Ni2InSb (Fm-3m)
functional: GGA-PBE
remark: without LO-TO splitting
highest-frequency Γ mode without LO–TO splitting: 144 1/cm

Ga2CO (P3m1), -1.5% uniaxial strain along [11-20], other dimensions held
functional: GGA-PBEsol
theoretical band-gap energy: 0.00 eV

Mg2Cd2Se3Te (P3m1)
functional: PBE+D3(BJ)
orientationally averaged effective hole mass (harmonic average): 0.386 m_e

Pb2Sn2I7Br, sheet, +2% biaxial strain in its plane
functional: HSE06 hybrid DFT
theoretical band-gap energy: 2.72 eV